With r²SCAN, we obtain for tetragonal Ir$_{8}$Mn(301) surface in No. 139 a r²SCAN adsorption energy of H of -0.60 eV, a r²SCAN adsorption energy of O of 0.27 eV and a r2SCAN-calculated ΔΔE_ads(H − O) of -0.87 eV. With r²SCAN, we obtain for AsCNb$_{2}$ MAX phase(0001) surface in No. 194 (slab: large) a r²SCAN adsorption energy of H of -0.97 eV. Calculations on tau-boride B$_{6}$Co$_{21}$Zr$_{2}$(111) surface with r²SCAN yield a r²SCAN adsorption energy of H of -0.91 eV, a CH$_{3}$ adsorption energy (r2SCAN) of -0.02 eV and a ΔE(H*) − ΔE(CH$_{3}$*) computed with r2SCAN of -0.89 eV. With r²SCAN, we obtain for cubic HgPd$_{12}$Th$_{3}$(111) surface in No. 229 (slab: large) a r²SCAN adsorption energy of H of -0.691 eV, a CO adsorption energy (r2SCAN) of -1.61 eV and a ΔE(H*) − ΔE(CO*) computed with r2SCAN of 0.92 eV. Calculations on tetragonal AsZr$_{3}$(110) surface in No. 86 (slab: large) with r²SCAN yield a r²SCAN adsorption energy of H of -1.01 eV. With r²SCAN, we obtain for tetragonal GeSbTi(001) surface in No. 129 a r²SCAN adsorption energy of H of -0.09 eV, a r²SCAN adsorption energy of N of -0.24 eV and a r2SCAN-calculated ΔΔE_ads(H − N) of 0.145 eV. With r²SCAN, we obtain for orthorhombic CHf$_{3}$P(130) surface in No. 63 a r²SCAN adsorption energy of H of -1.495 eV. Calculations on L13 CuPt$_{3}$(110) surface with r²SCAN yield a r²SCAN adsorption energy of H of -0.68 eV, a r²SCAN adsorption energy of S of -2.021 eV and a r2SCAN-calculated ΔΔE_ads(H − S) of 1.34 eV. With r²SCAN, we obtain for rhombohedral Cu$_{6}$GaPd$_{12}$(0001) surface in No. 148 a r²SCAN adsorption energy of H of -0.70 eV, a r²SCAN adsorption energy of S of -1.721 eV and a r2SCAN-calculated ΔΔE_ads(H − S) of 1.02 eV. Calculations on rhombohedral Hf$_{2}$PSe$_{2}$(0001) surface in No. 166 with r²SCAN yield a r²SCAN adsorption energy of H of 1.14 eV. Calculations on hexagonal GaTi$_{2}$(11$\bar{2}$0) surface in No. 194 with r²SCAN yield a r²SCAN adsorption energy of H of -1.30 eV, a r²SCAN adsorption energy of S of -3.39 eV and a r2SCAN-calculated ΔΔE_ads(H − S) of 2.09 eV. With r²SCAN, we obtain for hexagonal CuDySi(0001) surface in No. 194 (slab: large) a r²SCAN adsorption energy of H of -1.184 eV. With r²SCAN, we obtain for cubic CTi$_{3}$Tl(100) surface in No. 221 a r²SCAN adsorption energy of H of -0.901 eV. Calculations on cubic InNi$_{4}$U(100) surface in No. 216 with r²SCAN yield a r²SCAN adsorption energy of H of -0.55 eV, a r²SCAN adsorption energy of O of -1.48 eV and a r2SCAN-calculated ΔΔE_ads(H − O) of 0.93 eV. With r²SCAN, we obtain for cubic Mn$_{3}$Ni$_{12}$W(111) surface in No. 229 (slab: large) a r²SCAN adsorption energy of H of -0.73 eV, a r²SCAN adsorption energy of Cl of -1.73 eV and a r2SCAN-calculated ΔΔE_ads(H − Cl) of 1.01 eV. Calculations on the (001) surface of TiTaCu in P4/nmm with r²SCAN yield a r²SCAN adsorption energy of H of -0.773 eV. With r²SCAN, we obtain for tetragonal Co$_{8}$Pr$_{3}$Sb$_{8}$Sc(001) surface in No. 123 a r²SCAN adsorption energy of H of 0.14 eV, a r²SCAN adsorption energy of S of -1.44 eV and a r2SCAN-calculated ΔΔE_ads(H − S) of 1.57 eV. Calculations on orthorhombic CaNiSn$_{3}$(010) surface in No. 65 (slab: large) with r²SCAN yield a r²SCAN adsorption energy of H of -0.17 eV. With r²SCAN, we obtain for L12 Pt$_{3}$Zr(111) surface in No. 221 (slab: large) a r²SCAN adsorption energy of H of -0.69 eV, a CO adsorption energy (r2SCAN) of -1.784 eV and a ΔE(H*) − ΔE(CO*) computed with r2SCAN of 1.09 eV. Calculations on the (001) surface of NaCu2O2 in Pnma with r²SCAN yield a r²SCAN adsorption energy of H of 0.42 eV, a r²SCAN adsorption energy of S of 1.60 eV and a r2SCAN-calculated ΔΔE_ads(H − S) of -1.18 eV. With r²SCAN, we obtain for the (010) surface of Fe4Al3Si in C2/m (slab: large) a r²SCAN adsorption energy of H of -0.52 eV, a r²SCAN adsorption energy of S of -2.05 eV and a r2SCAN-calculated ΔΔE_ads(H − S) of 1.53 eV. With r²SCAN, we obtain for orthorhombic Al$_{2}$B$_{4}$Cr$_{3}$(001) surface in No. 71 (slab: large) a r²SCAN adsorption energy of H of -0.56 eV, an OH adsorption energy (r2SCAN) of -1.745 eV and a ΔE(H*) − ΔE(OH*) computed with r2SCAN of 1.18 eV. Calculations on perovskite ErNiO$_{3}$(11$\bar{3}$) surface in No. 62 with r²SCAN yield a r²SCAN adsorption energy of H of -2.421 eV. Calculations on half-Heusler FeSbTi(111) surface with r²SCAN yield a r²SCAN adsorption energy of H of -1.09 eV, a r²SCAN adsorption energy of N of -2.23 eV and a r2SCAN-calculated ΔΔE_ads(H − N) of 1.14 eV.